Computed values

interstitial O near the interface of amorphous Hf0.5Zr0.5O2 on amorphous SiO2, 5.8 Å into the amorphous Hf0.5Zr0.5O2 from interface 2, bonded to 2 O at charge +2, bonded to 1 Hf + 2 Zr at charge -2
functional: r2SCAN
remark: one site in one model; a metastable level in HSE06; the glass itself may hold the carrier; its depth differs with its charge; the same calculation in HSE06 missed its lab check
+2/+1 trap level above the valence band edge of amorphous Hf0.5Zr0.5O2: 0.56 eV
+1/0 trap level above the valence band edge of amorphous Hf0.5Zr0.5O2: 0.30 eV